First-principles data

At the r²SCAN level, gallium orthovanadate (GaVO4) (space group F-43m, no. 216) shows a net spin moment of 0.00 Bohr magnetons per atom. At the r²SCAN level, BeB2O4 (space group I-42d, no. 122) shows a net spin moment of 0.00 Bohr magnetons per atom. At the r²SCAN level, FeNi2Pt (space group Cmcm, no. 63) shows a net spin moment of 1.30 Bohr magnetons per atom. According to r2SCAN+U, Ba2Cu3O5 (space group Cmmm) has a net spin moment of 0.00 Bohr magnetons per atom. According to r²SCAN, TaRe3C2 (space group P-6m2, no. 187) has a net spin moment of 0.00 Bohr magnetons per atom. At the r²SCAN level, V3Mn3Si2 (space group R32, no. 155) shows a net spin moment of 0.32 Bohr magnetons per atom. At the r2SCAN+rVV10 level, Rb2SnTe4 (space group P21/c, no. 14) shows a net spin moment of 0.00 Bohr magnetons per atom. According to r2SCAN+D4, α-germanium(II) selenide (space group Pnma, no. 62) has a net spin moment of 0.00 Bohr magnetons per atom. At the r²SCAN level, zirconium dodecaboride (ZrB12) (space group Fm-3m, no. 225) shows a net spin moment of 0.00 Bohr magnetons per atom. At the r²SCAN level, Hf2Zr2PtCu (space group P4/mmm, no. 123) shows a net spin moment of 0.00 Bohr magnetons per atom. According to r2SCAN+U, CoAl3O6 (space group R3, no. 146) has a net spin moment of 0.00 Bohr magnetons per atom. At the r2SCAN+rVV10 level, HgGe3Si4As2 (space group C2) shows a net spin moment of 0.00 Bohr magnetons per atom.